DFT results

Crystal & Space group & Case & Method & Result \\
\hline
CuSO$_{4}$ & - & neutral V$_{\mathrm{Cu}}$ in a sheet, supercell of 24 atoms & HSEsol & electron affinity 7.09 eV \\
TaMo & C2/m & - & MACE-MPA-0 (machine-learned potential) & volume 16.8 Å³/atom \\
Zn$_{8}$S$_{4}$Se$_{3}$Te & P3m1 & - & HSE06 hybrid DFT & theoretical widest gap near the Fermi level 1.171 eV; theoretical gap between filled and empty levels 1.171 eV \\
Cu$_{4}$NiSi$_{2}$S$_{7}$ & P1 & Zn$_{\mathrm{Cu}}$ (site 2 of 2), site fraction 1/8 & r2SCAN meta-GGA & density of states within about 0.4 eV of the Fermi level 0.168 states/eV per atom; spin polarisation near the Fermi level -59.46 %; net spin moment of the cell 3 μB; largest spin moment on one atom 1.139 μB \\